Simulation summary

| compound | space group | system | theory | result |
|---|---|---|---|---|
| orthorhombic K2Pt4Zn3 | Ibam | - | r2SCAN | ρ 8.76 g cm⁻³; atomisation energy per atom 3.38 eV atom⁻¹; DOS at the Fermi level 0.277 per eV per atom |
| tetragonal LiMnBi | P4/nmm | - | r2SCAN | ρ 6.72 g cm⁻³; energy relative to the most stable decomposition products -47 meV/atom; atomisation energy per atom 2.71 eV atom⁻¹ |
| cubic VRh2Zn | Fm-3m | - | PBE | ρ 9.75 g cm⁻³; energy relative to the most stable decomposition products -25 meV/atom; atomisation energy per atom 4.89 eV atom⁻¹; DOS at the Fermi level 1.24 per eV per atom |
| orthorhombic TiFeCo2Al2 | Imm2 | - | r2SCAN | ρ 6.49 g cm⁻³; atomisation energy per atom 4.80 eV atom⁻¹; DOS at the Fermi level 0.114 per eV per atom |
| monoclinic Li3Co2FeO6 | C2/m | - | r²SCAN+U | ρ 4.99 g cm⁻³; energy relative to the most stable decomposition products 76 meV/atom |
| hexagonal ScNbSe2 | P63/mmc | without spin polarization | r2SCAN | ρ 6.55 g cm⁻³; atomisation energy per atom 5.07 eV atom⁻¹; DOS at the Fermi level 0.47 per eV per atom |
| Co2Mn2O5(OH)3 | P1 | - | r²SCAN+rVV10 | ρ 5.17 g cm⁻³; energy relative to the most stable decomposition products 31 meV/atom; atomisation energy per atom 4.65 eV atom⁻¹ |
| tetragonal BaNbO3Br | I4mm | - | r²SCAN+rVV10 | ρ 5.36 g cm⁻³; energy relative to the most stable decomposition products 192 meV/atom; atomisation energy per atom 6.00 eV atom⁻¹ |
| perovskite LiNiH3 | - | - | r2SCAN | ρ 3.43 g cm⁻³; energy relative to the most stable decomposition products -20 meV/atom; atomisation energy per atom 2.94 eV atom⁻¹; DOS at the Fermi level 0.14 per eV per atom |
| trigonal MgMn5As4 | P-3m1 | - | r2SCAN | ρ 5.21 g cm⁻³; atomisation energy per atom 3.41 eV atom⁻¹ |
| trigonal Li2HfAs2 | P-3m1 | - | r2SCAN | ρ 6.19 g cm⁻³; energy relative to the most stable decomposition products -59 meV/atom; atomisation energy per atom 4.04 eV atom⁻¹; DOS at the Fermi level 0.04 per eV per atom |
| Sr2La2Fe4O11 | Amm2 | - | r2SCAN | ρ 5.93 g cm⁻³ |